La₂SnO₄ (P2₁) by r2SCAN+rVV10 => ΔE_f -3.04 eV/atom
BaAuGaSe₃ (C2/m) by r2SCAN => net spin moment 0.00 Bohr magnetons per atom
Hf₂PNSe (P3̄m1) by r2SCAN+rVV10 => net spin moment 0.00 Bohr magnetons per atom
InRu₂O₆ (P4₂/mnm), double counting: following, bands: r2scan, kelvin: 600 by r2SCAN+DMFT at 600 K => smaller of the magnetic-ion shares of the valence and conduction band edge states in DMFT, taken as 0 when no gap exists or a wide band sets it 0.00 %
ZnScGaZrN₄ (R3m) by r2SCAN => net spin moment 0.00 Bohr magnetons per atom
Cu4GeO4 (P4/mmm) by r2SCAN => ΔE_f -0.62 eV/atom
Mn5Al2Si3 (P4/nmm) by r2SCAN => theoretical density 5.10 g/cm3, E_compound − E_competing phases 71 meV/atom, atomization energy per atom 4.01 eV/atom, N(E_F) 0.38 per eV per atom
Ir2FeAl (Fm-3m) by r2SCAN => V/N 13.5 Å3/atom
AlWO₄ (I4₁md) by r2SCAN => shear modulus G 127 GPa, Young's modulus E 325 GPa
Sn₂O (P2₁/c) by r2SCAN+rVV10 => net spin moment 0.00 Bohr magnetons per atom
PtAlSi (F-43m) by r2SCAN => compression modulus 166 GPa
Al₂GeS (I4̄2d) by HSE06 => computed smallest valence-to-conduction band separation at the same k-point 2.14 eV, computed E_g (with SOC) 1.76 eV
LiVWO₆ (Cm) by r2SCAN => net spin moment 0.00 Bohr magnetons per atom
Ti₂MoFe₆ (I4₁/amd) by r2SCAN => V/N 13.1 Å3/atom
Ga2TeSe2 (I41md) by an optimally tuned hybrid with spin-orbit coupling => computed energy gap 2.81 eV
NiIrTaTe2 (Pnma), (001) surface, no spin by r2SCAN+rVV10 => surface energy per unit area 0.23 J m⁻²
BeCN2 (P21/c) by HSE06 => computed energy gap 2.75 eV
Ge3MoO8 (C2/m) by r2SCAN => V/N 9.8 Å3/atom
α-Cr₂O₃ by r2SCAN => ΔE_f -2.44 eV/atom [lab value: formation enthalpy -1135 kJ/mol (298.15 K)]
Fe₃Ga₂Te₆ (P3̄m1) by r2SCAN => net spin moment 0.00 Bohr magnetons per atom
BaRh₄Si₄ (I4/m) by r2SCAN => theoretical density 6.94 g/cm3, atomization energy per atom 5.44 eV/atom, N(E_F) 0.37 per eV per atom
Co₂F₇ (C2/c) by r2SCAN+U (remark: the magnetic order is undecided) => maximum local moment m_max 2.72 μ_B, volume magnetization μ_0M 0.00 T, absolute value of the spin polarization at E_F 0.00 %, energy of the lowest non-ferromagnetic order relative to the ferromagnetic state 0.0 meV per magnetic atom
CuZn3O4 (Pc) by r2SCAN+U+rVV10 => V/N 11.6 Å3/atom
LiMg₈Mn₂ScV₃O₁₅ (P1) by r2SCAN+U => compression modulus 164 GPa